Simulation summary

formula; space group; theory; bulk modulus [GPa]
triclinic C₁₂H₄N₂S₂; #2; r2SCAN+rVV10; 13
Y4CoGa12; Im-3m; r2SCAN; 87
monoclinic CeY₃S₆; #11; r2SCAN; 74
rhombohedral CaHf(SO₄)₃; #161; r2SCAN; 74
Zr4CSe5; C2/m; r2SCAN; 69
Ho3FeB7; Cmcm; r2SCAN; 177
HfTaSi; I4/mmm; r2SCAN; 173
orthorhombic Cs₃ReO₅; #63; r2SCAN; 32
rhombohedral ScMg₂HfPd₄; #166; r2SCAN; 123
cubic PrMgNi₄; #216; r2SCAN; 123
T′-Eu₂CuO₄; -; r2SCAN; 149
BaNi2Sn; Pmmn; r2SCAN; 57